Simulation summary

- YScCr2O6 (R3): r²SCAN+U dNN(Cr–O) 1.97 Å, dNN(Sc–O) 2.09 Å, dNN(Y–O) 2.19 Å
- Na4PaO5 (I4/m): r²SCAN density of states at the Fermi level 0.51 per eV per atom
- V3WMo (C2/m): r²SCAN DOS(EF) (with SOC) 1.01 per eV per atom
- CuIn5 (I4/mcm): r²SCAN interband contribution to ε2 at 3 eV 6.2, interband contribution to ε2 at 5 eV 2.1
- Li8N2Se (I4_1md): r²SCAN in-plane electron effective mass m*ab 0.38 mₑ, me* along c 0.37 mₑ
- BaLa2F8 (C2/m): r²SCAN me* (DOS) 44 mₑ, conduction band effective density of states Nc at 300 K 7.2e+21 cm⁻³, gap to the next-higher conduction band 0.00 eV, valence-band hole effective mass 6.6 mₑ, m*_DOS,h 6.4 mₑ, 300 K effective density of valence-band states NV 4.1e+20 cm⁻³
- RbAcTiS4 (P21/m): r²SCAN+rVV10 theoretical minimum direct band gap 2.59 eV, theoretical band gap including spin-orbit coupling 2.56 eV
- Au2ZrTe3 (C2/m): r²SCAN+rVV10 B/G ratio 2.36, longitudinal sound velocity vL 2.91 km s⁻¹, shear sound velocity 1.51 km s⁻¹, average sound velocity 1.69 km s⁻¹, Debye temperature θD 168 K, κL,min 0.37 W/(m K)